DFT results

Task: estimate the ωB97X-D3(BJ) result for gaseous TeO (name: tellurium monoxide).
Answer: Te-O distance 1.804 Å

Task: estimate the ωB97X-D3(BJ) result for gaseous Te(OH) (name: hydroxotellurium).
Answer: Te-O distance 1.949 Å

Q: What does PBE0-D3(BJ) give for gaseous Te(OiPr)2?
A: The Te-O distance (centre to ligand) is 1.943 Å, the intrinsic atomic orbital charge on the central Te is 0.83 e and the Bader charge on the central Te is 1.12 e.

Task: estimate the ωB97X-D3(BJ) result for gaseous TeO2F2 (name: difluorodioxotellurium).
Answer: Te-O distance (center to ligand) 1.754 Å, Te-F distance (center to ligand) 1.848 Å, F-Te-F angle 93 degrees, F-Te-O angle 107 degrees and O-Te-O angle 129 degrees